Calculated properties

Compound; Symmetry; Functional; Highest Gamma-point phonon wavenumber of the calculated cell [cm-1]
Pb3Si2GeCl18; R32; MACE-MPA-0+D3(BJ) (machine-learned potential); 373.7